Computed values

bixbyite In2O3 [Ia-3], zirconium–oxygen complex (Zr_In–O_i), charge 0, spin 1/2, on the In site with 6 O at a mean 2.19 Å, about C1 symmetry, nucleus: In with 6 O at 2.12 to 2.27 Å, 2.59 Å from the atom with the most spin by DD-PBE0 on HSE06 geometries (remark: this charge is never the stable one; the isotropic part lacks core polarization) => A_iso(¹¹⁵In) -80.8 MHz, anisotropic ¹¹⁵In hyperfine interaction constant b (A∥ = a + 2b) 2.65 MHz